Computed values

Formula  Symmetry  System  Method  Remark  Result
Mg<sub>2</sub>RhCu<sub>3</sub>  #166  -  optB86b-vdW  -  theoretical density 6.48 g/cm^3; energy above the convex hull of competing phases 10 meV per atom; N(E<sub>F</sub>) 0.42 per eV per atom
BiSnSe2I  Pnma  -  r²SCAN+rVV10  -  compression modulus 24 GPa
Tl<sub>2</sub>GeSe<sub>3</sub>(100) surface  #2  -  DFT-r2SCAN  on (100), C next to Ge, H to Se  final-state energy for CH<sub>4</sub> dissociation onto adjacent sites (r2SCAN) 1.33 eV
Sm2Fe15Co2  Cm  (110) surface  DFT-r2SCAN  -  γ<sub>surf</sub> 1.85 J/m^2
Ti<sub>3</sub>V<sub>2</sub>Ge<sub>3</sub>  #193  -  r²SCAN+rVV10  -  volume per atom 15.0 A^3/atom
SrO3  Aea2  -  DFT-HSE06  -  theoretical E<sub>g</sub>^dir 4.48 eV; theoretical band gap with SOC 4.48 eV
Hf<sub>2</sub>Fe<sub>7</sub>(001) surface  #12  -  DFT-r2SCAN  -  vacuum work function 4.57 eV
ordered Ta<sub>0.5</sub>Nb<sub>0.5</sub>Al<sub>3</sub>  #123  -  DFT-r2SCAN  -  theoretical density 5.76 g/cm^3; energy above the convex hull of competing phases -1 meV per atom; cohesive energy E<sub>c</sub> 4.92 eV/atom; N(E<sub>F</sub>) 0.14 per eV per atom
antiperovskite Mn<sub>3</sub>InN  -  -  r²SCAN+rVV10  -  volume per atom 13.5 A^3/atom
Sb<sub>2</sub>AsTe(10-14) surface  #166  -  r²SCAN+rVV10  -  vacuum work function 4.45 eV
Tl4SiS4  Cc  -  r²SCAN+rVV10  -  volume per atom 26.9 A^3/atom
Gd<sub>8</sub>Al<sub>7</sub>MoO<sub>24</sub>(1-10) surface  #2  -  DFT-r2SCAN  -  γ<sub>surf</sub> 1.62 J/m^2